- gas-phase reaction Zr(N(CH3)2)3Cp → ZrH(N(CH3)2)2Cp + CH3NCH2: r²SCAN+rVV10//PBE0-D3(BJ) (remark: the same calculation in ωB97M-V missed its lab check on main-group barriers; the saddle lies below the separated products) activation enthalpy at 298 K (one step) 179.2 kJ/mol
- gas-phase reaction Hf(OEt)4 + H2O → Hf(OH)(OEt)3 + EtOH: PBE0-D3(BJ) (remark: not checked against measurements; the saddle lies below the separated products; the reactants first form a complex; the barrier from the reactants' complex may be much higher) activation enthalpy at 298 K (one step, from separated reactants) -14.8 kJ/mol, activation entropy at 298 K and 1 bar (one step, from separated reactants) -176 J/(mol K)
- gas-phase reaction SiMe2Cl2 + H2O → SiMe2Cl(OH) + HCl: r²SCAN-D4//PBE0-D3(BJ) (remark: not checked against measurements; the barrier from the reactants' complex may be much higher) activation enthalpy at 298 K (one step, from separated reactants) 57.5 kJ/mol
- the gas-phase reaction Zn(OEt)2 + H2S → Zn(OEt)(SH) + EtOH: CCSD(T)//PBE0-D3(BJ) (remark: not checked against measurements; the reactants first form a complex; the barrier from the reactants' complex may be much higher) activation enthalpy at 298 K (one step, from separated reactants) -18.4 kJ/mol
- formation of Mo(NH$_{2}$)(OH)Cl$_{4}$ from MoOCl$_{4}$ and NH$_{3}$ via gas-phase addition: PBE0-D3(BJ)//ωB97X-D3(BJ) (remark: not checked against measurements) activation enthalpy at 298 K (from separated reactants, singlet path) 138.3 kJ/mol
- the gas-phase ligand exchange IrF6 + TiCl4 → IrClF5 + TiCl3F: PBE0-D3(BJ)//ωB97X-D3(BJ) (remark: not checked against measurements; strong spin-orbit coupling is left out) activation enthalpy at 298 K (from separated reactants, quartet path) 98.4 kJ/mol
- silylation channel of the gas-phase MoOCl$_{4}$ + SiH$_{4}$ reaction leading to MoO(SiH$_{3}$)Cl$_{3}$ + HCl: PBE0-D3(BJ)//ωB97X-D3(BJ) (ωB97X-V for some structures) (remark: not checked against measurements) activation enthalpy at 298 K (from separated reactants, singlet path) 102.5 kJ/mol
- gas-phase reaction ZnCl(OiPr) → ZnCl(OH) + propene: CCSD(T)//PBE0-D3(BJ) (remark: not checked against measurements) activation enthalpy at 298 K (one step) 252.9 kJ/mol
- the gas-phase reaction P(OEt)3 → PH(OEt)2 + MeCHO: r²SCAN-D4//PBE0-D3(BJ) (remark: not checked against measurements) activation enthalpy at 298 K (one step) 233.8 kJ/mol
- homogeneous gas reaction in which HfI$_{4}$ and Si$_{2}$H$_{6}$ swap ligands to yield HfHI$_{3}$ and SiH$_{3}$SiH$_{2}$I: ωB97M-V//ωB97X-D3(BJ) (remark: not checked against measurements; the saddle lies below the separated products) activation enthalpy at 298 K (from separated reactants, singlet path) 95.4 kJ/mol
- gas-phase reaction WF4 + NH3 → WF3(NH2) + HF: CCSD(T)//PBE0-D3(BJ) (remark: not checked against measurements; the barrier from the reactants' complex may be much higher) activation enthalpy at 298 K (one step, from separated reactants) 65.7 kJ/mol
- gas-phase reaction GaCl2(NEt2) → GaHCl2 + EtN=CHMe: ωB97M-V//PBE0-D3(BJ) (remark: not checked against measurements) activation enthalpy at 298 K (one step) 158.9 kJ/mol, Gibbs energy of activation at 298 K and 1 bar (one step) 162 kJ/mol, Gibbs energy of activation at 500 K and 1 bar (one step) 162 kJ/mol, Gibbs energy of activation at 700 K and 1 bar (one step) 162 kJ/mol
- gas-phase reaction SnMe(NMe2)3 + H2O → SnMe(NMe2)2(OH) + HNMe2: r²SCAN-D4//PBE0-D3(BJ) (remark: not checked against measurements; the barrier from the reactants' complex may be much higher) activation enthalpy at 298 K (one step, from separated reactants) -15.6 kJ/mol
- the gas-phase protolysis TiF4 + H2O2 → Ti(OOH)F3 + HF: PBE0-D3(BJ)//ωB97X-D3(BJ) (remark: the same calculation in ωB97M-V missed its lab check on activation energies) activation enthalpy at 298 K (from separated reactants, singlet path) 24.4 kJ/mol
- formation of VH(OH)Cl$_{3}$ from VOCl$_{3}$ and H$_{2}$ via gas-phase addition: PW6B95-D3(BJ)//ωB97X-D3(BJ) (remark: not checked against measurements) activation enthalpy at 298 K (from separated reactants, singlet path) 193.2 kJ/mol
- the gas-phase oxidative addition Ir(C2H4)(acac) + H2O → IrH(C2H4)(acac)(OH), acac: acetylacetonate: PBE0-D3(BJ)//ωB97X-D3(BJ) (remark: the same calculation in ωB97M-V missed its lab check on activation energies) activation enthalpy at 298 K (from separated reactants, singlet path) -50.7 kJ/mol
- gas-phase reaction Ir(MeCp)(chd) + NH3 → Ir(NH2)(chd) + MeCpH, chd: 1,3-cyclohexadiene: r²SCAN-D4//PBE0-D3(BJ) (remark: not checked against measurements; the saddle lies below the separated products; the barrier from the reactants' complex may be much higher) activation enthalpy at 298 K (one step, from separated reactants) 128.2 kJ/mol
- gas-phase reaction TaF4(NiPr2) → TaHF4 + iPrN=CMe2: ωB97M-V//PBE0-D3(BJ) (remark: not checked against measurements; the saddle lies below the separated products) activation enthalpy at 298 K (one step) 164.8 kJ/mol, Gibbs energy of activation at 298 K and 1 bar (one step) 168 kJ/mol, Gibbs energy of activation at 500 K and 1 bar (one step) 169 kJ/mol, Gibbs energy of activation at 700 K and 1 bar (one step) 170 kJ/mol
- gas-phase reaction BH2(vinyl) → BH3 + C2H2: CCSD(T)//ωB97M-V (remark: not checked against measurements; the saddle lies below the separated products) activation enthalpy at 298 K (one step) 178.4 kJ/mol
- gas-phase reaction Co(iPr-amd)3 + H2O → Co(OH)(iPr-amd)2 + HiPr-amd, iPr-amd: N,N'-diisopropylacetamidinato: r²SCAN-D4//PBE0-D3(BJ) (remark: not checked against measurements; the program warned about an electronic state; the products need a change of spin; the barrier from the reactants' complex may be much higher) activation enthalpy at 298 K (one step, from separated reactants) 60.3 kJ/mol
- silylation channel of the gas-phase SiHCl$_{3}$ + SiH$_{4}$ reaction leading to SiH$_{3}$SiCl$_{3}$ + H$_{2}$: PBE0-D3(BJ)//ωB97X-D3(BJ) (remark: not checked against measurements) activation enthalpy at 298 K (from separated reactants, singlet path) 259.9 kJ/mol
- gas-phase reaction Ti(N(CH3)2)3Cp → Ti(CH3NCH2)(N(CH3)2)Cp + HN(CH3)2: ωB97M(2)//PBE0-D3(BJ) (remark: the same calculation in ωB97M-V missed its lab check on main-group barriers; the saddle lies below the separated products) activation enthalpy at 298 K (one step) 117.8 kJ/mol
- gas-phase reaction SiH3(OMe) → SiH4 + HCHO: CCSD(T)//PBE0-D3(BJ) (remark: not checked against measurements) activation enthalpy at 298 K (one step) 315.6 kJ/mol
- gas-phase reaction Al(iPr-amd)I2 → AlHI2 + CH3CH(CH3)NC(CH3)NC(CH3)CH3, iPr-amd: N,N'-diisopropylacetamidinate: ωB97M(2)//PBE0-D3(BJ) (remark: the same calculation in ωB97M-V missed its lab check on main-group barriers; the saddle lies below the separated products; a bond opens before this saddle, over an unknown barrier) activation enthalpy at 298 K (one step) 191.1 kJ/mol
- gas-phase silylation Al(CH3CH(CH3)O)(CH3)2 + Si2H6 → Al(SiH3)(CH3)2 + SiH3OCH(CH3)2: r²SCAN-D4//ωB97X-D3(BJ) (remark: not checked against measurements; the saddle lies below the separated products) activation enthalpy at 298 K (from separated reactants, singlet path) 32.2 kJ/mol
- gas-phase reaction HfCp(OtBu)3 → HfCp(OH)(OtBu)2 + Me2C=CH2: ωB97M(2)//PBE0-D3(BJ) (remark: not checked against measurements) activation enthalpy at 298 K (one step) 247.5 kJ/mol
- gas-phase reaction SiH2I2 + HF → SiHFI2 + H2: ωB97M-V//PBE0-D3(BJ) (remark: not checked against measurements; the barrier from the reactants' complex may be much higher) activation enthalpy at 298 K (one step, from separated reactants) 128.4 kJ/mol, Gibbs energy of activation at 298 K and 1 bar (one step, from separated reactants) 167 kJ/mol, Gibbs energy of activation at 500 K and 1 bar (one step, from separated reactants) 194 kJ/mol, Gibbs energy of activation at 700 K and 1 bar (one step, from separated reactants) 221 kJ/mol
- gas-phase reaction HfEt4 → HfHEt3 + C2H4: CCSD(T)//PBE0-D3(BJ) (remark: not checked against measurements; the saddle lies below the separated products) activation enthalpy at 298 K (one step) 105.8 kJ/mol
- gas-phase reaction MoMe6 + H2O → MoMe5(OH) + CH4: ωB97M-V//PBE0-D3(BJ) (remark: not checked against measurements; the barrier from the reactants' complex may be much higher) activation enthalpy at 298 K (one step, from separated reactants) 51.7 kJ/mol, Gibbs energy of activation at 298 K and 1 bar (one step, from separated reactants) 101 kJ/mol, Gibbs energy of activation at 500 K and 1 bar (one step, from separated reactants) 133 kJ/mol, Gibbs energy of activation at 700 K and 1 bar (one step, from separated reactants) 166 kJ/mol
- gas-phase reaction Pd(iPr-amd)2 + H2O → Pd(OH)(iPr-amd) + HiPr-amd, iPr-amd: N,N'-diisopropylacetamidinato: r²SCAN-D4//PBE0-D3(BJ) (remark: not checked against measurements; the saddle lies below the separated products; the barrier from the reactants' complex may be much higher) activation enthalpy at 298 K (one step, from separated reactants) 20.4 kJ/mol
- gas-phase reaction PdCp(allyl) + HF → PdCpF + propene: CCSD(T)//PBE0-D3(BJ) (remark: not checked against measurements; the saddle lies below the separated products; the products need a change of spin; the barrier from the reactants' complex may be much higher) activation enthalpy at 298 K (one step, from separated reactants) 104.3 kJ/mol
- gas-phase reaction SiF2(CH3)2 → SiF(CH2)(CH3) + HF: ωB97M(2)//PBE0-D3(BJ) (remark: the same calculation in ωB97M-V missed its lab check on main-group barriers; the saddle lies below the separated products) activation enthalpy at 298 K (one step) 367.8 kJ/mol